compound; symmetry; case; method; remark; result
diamond cubic Si; Fd-3m; Ge on Si's site next to interstitial N, net spin 1 μB at charge 0 and 0 μB at charge -1, in a metastable form at charge -1; HSE; such values missed their lab check; emission FWHM at 0 K for hole capture in charge state -1 0.15 eV
monoclinic Ga2O3; -; vanadium incorporated on the gallium sublattice, 6-fold O-coordinated Ga site, mean distance 2.00 Å, total magnetic moment 1 μB for q = +1 and 2 μB for q = 0; DD-r²SCAN; "the host also self-traps holes; such values missed their lab check"; emission FWHM at 0 K for hole capture in charge state 0 0.59 eV
diamond (C); -; Y(C), total magnetization (μB): 0 for q = +1, 1 for q = 0; HISS; "the spin is unsure; may be a broken-symmetry spin state; such values missed their lab check"; "PL FWHM (0 K, electron capture, initial charge +1) 0.28 eV; emission FWHM at 0 K for hole capture in charge state 0 0.24 eV"
hexagonal La2O3; -; Fe(La), total magnetization (μB): 5 for q = 0, 4 for q = -1; HSE; "one vibration describes it poorly; the host also self-traps holes; such values missed their lab check"; emission FWHM at 0 K for hole capture in charge state -1 0.39 eV
monoclinic HfO2; P2_1/c, no. 14; (C(O) + V(O)) complex, first O site 4-coordinate by Hf, mean 2.20 Å, second O site 4-coordinate by Hf, mean 2.20 Å, spin-only moments 1 μB (charge -1) and 0 μB (charge -2), charge -1 in a higher-lying local minimum; HISS; "the host also self-traps holes; such values missed their lab check"; emission FWHM at 0 K for hole capture in charge state -2 0.48 eV
ZnGaInO4; P2/m, no. 10; (Mg(Zn) + F(i)) complex, ordered-cation model, N↑ − N↓ equivalent to 1 μB at q = 0 and 0 μB at q = -1; HISS; "the same atoms are lower as another defect; such values missed their lab check"; PL FWHM (0 K, electron capture, initial charge 0) 0.49 eV
4H-SiC; -; (Be(Si) + Mg(Si)) complex, hh configuration (hexagonal Si site + hexagonal Si site), total magnetic moment 1 μB for q = -1 and 0 μB for q = -2, metastable configuration for q = -2; r²SCAN; "the spin is unsure; such values missed their lab check"; "PL FWHM (0 K, electron capture, initial charge -1) 0.36 eV; emission FWHM at 0 K for hole capture in charge state -2 0.28 eV"
cassiterite (SnO2); -; Bi(Sn), total magnetization (μB): 1 for q = 0, 0 for q = -1; r²SCAN; such values missed their lab check; emission FWHM at 0 K for hole capture in charge state -1 0.48 eV
sinoite (Si2N2O); -; Mn(Si), total magnetization (μB): 3 for q = 0, 4 for q = -1; r²SCAN; such values missed their lab check; "PL FWHM (0 K, electron capture, initial charge 0) 0.62 eV; emission FWHM at 0 K for hole capture in charge state -1 0.57 eV"
2H-MoS2; -; Cl(S), total magnetization (μB): 0 for q = +1, 1 for q = 0; HSE; such values missed their lab check; emission FWHM at 0 K for hole capture in charge state 0 0.22 eV
HfZrO4; Pc; W on Hf's site next to interstitial H, net spin 1 μB at charge +2 and 2 μB at charge +1, in a metastable form at charge +1; HISS; "the pair isn't bound at some charges; the host also self-traps holes; such values missed their lab check"; emission FWHM at 0 K for hole capture in charge state +1 0.57 eV
alpha-Al2O3; R-3c, no. 167; (Ga(Al) + H(i)) complex, overall spin moment 1 μB when the defect charge is -2, 0 μB when it is -3, metastable arrangement when it is -3; DD-r²SCAN; "the pair isn't bound at some charges; such values missed their lab check"; emission FWHM at 0 K for hole capture in charge state -3 0.79 eV
HfSiO4; I4_1/amd, no. 141; Mn(Hf), total magnetization (μB): 3 for q = 0, 4 for q = -1; HSE; such values missed their lab check; PL FWHM (0 K, electron capture, initial charge 0) 0.66 eV
zinc blende GaP; -; V(Ga), total magnetization (μB): 2 for q = -1, 1 for q = -2; r²SCAN; such values missed their lab check; emission FWHM at 0 K for hole capture in charge state -2 0.12 eV
monoclinic ZrO2; P21/c; Tc on Zr's site, net spin 1 μB at charge +2 and 2 μB at charge +1; HISS; such values missed their lab check; PL FWHM (0 K, electron capture, initial charge +2) 0.57 eV
alpha-quartz SiO2; P3_221, no. 154; (N(O) + Li(i)) complex, total magnetization (μB): 1 for q = +1, 0 for q = 0; DD-r²SCAN; such values missed their lab check; "PL FWHM (0 K, electron capture, initial charge +1) 0.73 eV; emission FWHM at 0 K for hole capture in charge state 0 0.73 eV"
beta-Si3N4; -; (Hf(Si) + V(N)) complex, N site with 3 Si ligands, mean bond length 1.73 Å, net spin moment 0 μB when the charge is -1 and 1 μB when it is -2, metastable geometry at charge -2; r²SCAN; such values missed their lab check; emission FWHM at 0 K for hole capture in charge state -2 0.52 eV
wurtzite GaN; P63mc; B on Ga's site next to Ca on Ga's site, net spin 1 μB at charge 0 and 0 μB at charge -1; HISS; such values missed their lab check; "PL FWHM (0 K, electron capture, initial charge 0) 0.44 eV; emission FWHM at 0 K for hole capture in charge state -1 0.44 eV"
zinc blende GaAs; -; Bi(Ga), total magnetization (μB): 1 for q = +1, 0 for q = 0; DD-r²SCAN; such values missed their lab check; "PL FWHM (0 K, electron capture, initial charge +1) 0.11 eV; emission FWHM at 0 K for hole capture in charge state 0 0.11 eV"
bixbyite Y2O3; -; manganese at the yttrium position, yttrium site having 6 oxygen neighbours, mean distance 2.28 Å, excess of spin-up over spin-down worth 3 μB at charge +1 and 4 μB at charge 0; DD-r²SCAN; "the host also self-traps holes; such values missed their lab check"; emission FWHM at 0 K for hole capture in charge state 0 0.52 eV
wurtzite AlN; P6_3mc, no. 186; Os(Al), total magnetization (μB): 1 for q = 0, 2 for q = -1; HISS; such values missed their lab check; "PL FWHM (0 K, electron capture, initial charge 0) 0.54 eV; emission FWHM at 0 K for hole capture in charge state -1 0.54 eV"
tetragonal TiSrO3; I4/mcm, no. 140; Ag(Ti), total magnetization (μB): 2 for q = -1, 1 for q = -2; HISS; "depends on the cell's size; may include a distortion of the host itself; such values missed their lab check"; "PL FWHM (0 K, electron capture, initial charge -1) 0.49 eV; emission FWHM at 0 K for hole capture in charge state -2 0.49 eV"
zinc-blende SiGe; F-43m; vacancy of Ge next to a vacancy of Ge, an ordered alloy, net spin 1 μB at charge -1 and 0 μB at charge -2; DD-r²SCAN; "the same atoms are lower as another defect; such values missed their lab check"; "PL FWHM (0 K, electron capture, initial charge -1) 0.15 eV; emission FWHM at 0 K for hole capture in charge state -2 0.06 eV"
wurtzite ZnO; P6_3mc, no. 186; Au(Zn), total magnetization (μB): 1 for q = 0, 0 for q = -1; HISS; such values missed their lab check; emission FWHM at 0 K for hole capture in charge state -1 0.36 eV
rutile TiO2; P4_2/mnm, no. 136; Mo(Ti), total magnetization (μB): 1 for q = +1, 2 for q = 0; DD-r²SCAN; "depends on the cell's size; the host also self-traps holes; such values missed their lab check"; emission FWHM at 0 K for hole capture in charge state 0 0.45 eV